adsorbate-free Cu(111) surface, ordered monolayer of the sulfonic acid C12H26O3S (R-SO3H → RSO3* + ½ H2, R = dodecyl), molecular coverage 5.21 nm⁻², 2 per periodic cell | optB88-vdW on rev-vdW-DF2 geometries (remark: not checked against measurements; noisy by about 0.05 eV) | bare-substrate work function 5.09 eV